Calculated properties

At the r2SCAN level, the (110) surface plane of Li4YbMg4 (I4/mmm) shows an adsorption energy of the undissociated N2 molecule with the r²SCAN meta-GGA of -1.75 eV. At the r2SCAN level, the (111) surface plane of ThMnNi4 (F-43m) shows an adsorption energy of the undissociated N2 molecule with the r²SCAN meta-GGA of -1.21 eV. At the r2SCAN level, the (201) surface plane of Y3TaN4 (Cmmm) shows an adsorption energy of the undissociated N2 molecule with the r²SCAN meta-GGA of -0.46 eV. According to r2SCAN, the (100) surface of ZrRu6AlC2 (Fm-3m) has an adsorption energy of the undissociated N2 molecule with the r²SCAN meta-GGA of -1.67 eV. According to r2SCAN, the (101) surface plane of LuCoSi (Pnma) has an adsorption energy of the undissociated N2 molecule with the r²SCAN meta-GGA of -1.57 eV. According to r2SCAN, the (01-15) surface plane of La2Ni2Se (R-3m) has an adsorption energy of the undissociated N2 molecule with the r²SCAN meta-GGA of -0.86 eV. At the r2SCAN level, the (10-11) surface of Sr2Ir5Ga2 (R-3m) shows an adsorption energy of the undissociated N2 molecule with the r²SCAN meta-GGA of -2.19 eV. At the r2SCAN level, the (110) surface plane of B2 YRh (Pm-3m) shows an adsorption energy of the undissociated N2 molecule with the r²SCAN meta-GGA of -0.54 eV.